Simulation summary

1. tetragonal MoGa₂O₆ (P4₂/mnm): r2SCAN+U+rVV10 ΔEf -2.00 eV per atom
2. NiPdSi (P-62m), (10-10) surface, no spin: r2SCAN work function φ 4.74 eV
3. monoclinic cadmium tetraphosphide (P2₁/c): HSE06 with spin-orbit coupling where it matters, at 300 K density of states effective mass of holes calculated with the HSE06 hybrid functional 0.31 m_0
4. monoclinic ScBi₃₁Ca₁₆O₆₄ (Cm): r2SCAN+rVV10 ΔEf -1.95 eV per atom
5. monoclinic MoHfSb₄ (Cm): r2SCAN elastic shear modulus 68 GPa, Young's modulus 164 GPa
6. dolomite-type SrSnB₂O₆: r2SCAN electron density-of-states effective mass 0.68 m_0, hole density-of-states effective mass 9.07 m_0, minimum CB to CB+1 separation ΔE_min around the CBM 2.63 eV, lightest principal electron mass 0.55 m_0, maximum directional electron effective mass 1.12 m_0, energy of the lowest opposite-spin conduction state above the conduction band minimum 0.00 eV
7. rhombohedral Ga₃Ru₄Zr (R3̄m): r2SCAN atomic volume 14.4 Å^3/atom
8. LaP7 (P21/c), Ge on P's site: the study of a defect (r2SCAN, against HSE06's band edges) ΔHf of the defect at EF = E_VBM + Eg/2 in its most favorable growth limit 0.71 eV
9. Mg2Ge3O8 (R-3m): HSE06 with spin-orbit coupling where it matters, at 300 K HSE06 electron DOS mass 0.33 m_0
10. cubic Re₆La₄O₁₉ (I23): r2SCAN ΔEf -2.47 eV per atom
11. hexagonal Re₂Y(0001) (P6₃/mmc): BEEF-vdW, on RPBE's structures BEEF-vdW oxygen adsorption energy E_ads -2.23 eV
12. monoclinic PtRbAs (P2₁/c): r2SCAN ρ 7.01 g/cm3, ΔE vs. competing phases -75 meV per atom, cohesive energy per atom 3.72 eV per atom, density of states at the Fermi energy 0.22 per eV per atom
13. orthorhombic LaCN₂F (Cmcm): r2SCAN+rVV10 atomic volume 13.1 Å^3/atom
14. Ti3InB (Pm-3m), (100) surface: r2SCAN surface energy σ 2.01 J m⁻²
15. monoclinic Y₅Se₂ (C2/c): r2SCAN computed E_gap 0.00 eV
16. cubic Ni₂₁Ti₂B₆(311) (Fm3̄m), spin-unpolarized: r2SCAN surface energy σ 2.73 J m⁻²